First-principles data

| Crystal | Case | Method | Remark | Result |
|---|---|---|---|---|
| t-ZrO2 (101) slab in vacuum (P42/nmc, 8 cation layers) | hkl in the 3.6 × 3.6 × 5.2 Å cell setting, O → 2 F substitution at a coverage of 4 per 45 Å² on each surface | r²SCAN+rVV10 | not checked against measurements; it may have no barrier to the lower form; only metastable | ECoN in cation layer 1 (numbered from the side with the higher vacuum level) 6.7; ECoN in cation layer 2 (numbered from the side with the higher vacuum level) 6.4; ECoN in cation layer 3 (numbered from the side with the higher vacuum level) 6.5; ECoN in cation layer 4 (numbered from the side with the higher vacuum level) 6.6; ECoN in cation layer 5 (numbered from the side with the higher vacuum level) 6.6; ECoN in cation layer 6 (numbered from the side with the higher vacuum level) 6.4 |
| t-HfO2 (101) slab in vacuum (P42/nmc, 5 cation layers) | indices for (a, b, c) = (3.6, 3.6, 5.2) Å, 1 HCl(ads) per 45 Å² on each side | r²SCAN+rVV10 | not checked against measurements | CN_eff (cation layer 1 from the surface, two-face average) 5.9; CN_eff (cation layer 2 from the surface, two-face average) 6.8; CN_eff (cation layer 3 from the surface, two-face average) 6.8 |
| a free-standing (100) film of 2 cation layers cut from polar orthorhombic (Pca21) Hf0.5Zr0.5O2 | polar axis c, Hf and Zr in alternate planes, in-plane lattice relaxed, with areas as cut, bare, faces named by its polarization as cut | r²SCAN+rVV10 | not checked against measurements; the film left that phase as it relaxed, and what it became depends on the search | ECoN in cation layer 1 (numbered from the positive face of the polarization) 4.9; ECoN in cation layer 2 (numbered from the positive face of the polarization) 4.9 |